With optB88-vdW//r2SCAN+rVV10, we obtain for the reaction O-H* + Ru(EtCp)2 → O-Ru(EtCp)* + EtCpH (Ru(EtCp)2 = bis(ethylcyclopentadienyl)ruthenium) at a full inhibitor layer of benzoic acid (bound by PhCOOH + OH* → C7H5O2* + H2O; 0.7 per nm²) on methylated amorphous SiO2 with 2.8 Si-CH3/nm² and 1.4 OH/nm² (model of SiOCH) (surface cell area 1.45 nm²) (remark: not checked against measurements; one patch of a glass that a learned potential made; the separated products may be too high; the slab may have a lower form) a reaction energy from the separated reactants to the separated products of 2.01 eV.
With r2SCAN+rVV10//rev-vdW-DF2, we obtain for the reaction Mo((CH3)3CN)2(N(CH3)2)2* → Mo((CH3)3CN)2(CH3NCH2)(N(CH3)2)* + H* on Mo(110) precovered with 24.0 B per nm² (1.75 nm² cell) (remark: this method puts whole depositions too far uphill; the search may have missed a lower arrangement of the layer) an energy change of the surface reaction, each species adsorbed on its own of -0.28 eV.